Compound & Symmetry & Method & Remark & ω$_{max}$(Γ) [cm^-1] \\
\hline
In$_3$SnBi & P2$_1$/m & PBEsol & without LO-TO splitting & 112 \\
MnNi$_6$Hg & P$\bar{6}$m2 & PET-OMat-S (machine-learned potential) & without LO-TO splitting & 260 \\